compound  symmetry  system  method  remark  computed E_g^dir [eV]  experiment
Ag2PbAsI  P3m1, No. 156  (0001) plane strained biaxially by +1.5%, remaining dimensions unchanged  AM05  -  0.539  -
Zr2TiSiO8  Cmmm, No. 65  uniaxially strained by -3% along [100], zero transverse strain  r2SCAN  -  2.220  -
GaTe (gallium(II) telluride)  -  atomically thin sheet, +0.5% in-plane biaxial strain  LDA  -  1.535  -
ordered K0.5Li0.5BiO3  R32, No. 155  -  LDA  -  0.278  -
8H-zinc sulphide  -  +1.5% strain applied along the [0001] axis  HSE06@PBE  -  3.083  unstrained ZnS (8H, P63mc): band gap = 3.83 eV
AlBN2  -  atomically thin sheet  PBE0@PBE  -  5.362  -
Y3SbTe6  -  atomically thin sheet  HSE06  -  1.702  -
Ba3Ti2SnO9  Cmm2, No. 35  -  HSE06  -  3.942  -
ordered Hf0.5Zr0.5GeSe4  C222, No. 21  -  PBE  doubtful: the gap is so narrow that the bands may be crossed or inverted  0.132  -
Ag2ZnSnS4  I-4  -  LDA  -  0.542  -
ScGaN2  R-3m  -  r²SCAN0  -  5.354  -
TiWO5  Pm, No. 6  (001) biaxial strain, ε = +1%  optB88-vdW  -  1.513  -
Zn2SeTe  P3m1  +1.5% shear strain between [1-100] and [0001]  PBEsol  -  0.463  unstrained ZnSe0.5Te0.5 (alloy, F-43m): band gap = 2.12 eV
WMoS4  -  sheet  HSE06@PBE  -  2.372  -
ordered Hf0.75Ti0.25O2  Amm2, No. 38  -  SCAN  -  3.263  -
Mg2CdZnO4  P4/mmm  -1.5% biaxial strain in the (100) plane  mBJ  -  4.225  -
GaAl5N6  P31m  -1% biaxial strain in the (11-20) plane  PBEsol+D3  -  3.769  -
W3MoO12  I4mm  -  PW91  -  0.278  -
ordered Hg0.5Zn0.5S0.75Se0.25  P3m1, No. 156  -  PBEsol  -  0.183  -
ordered Sn0.125Si0.875C  Cm, No. 8  strained +4.5% in shear between [001] and [010]  PBEsol  -  1.525  -
ordered Mg0.375Zn0.625O  Pm, No. 6  -1% strain applied along the [001] axis  HSE06@PBE  -  3.428  -
Ga2ScAlO6  P1, No. 1  (100) plane strained biaxially by +1.5%, remaining dimensions unchanged  LDA  -  3.009  -
Pb2HfTiO6  I4mm  at 7.5 GPa  WC  -  2.557  -
ordered LaGa0.5Al0.5O3  P4/mmm, No. 123  -  r²SCANh  -  4.944  -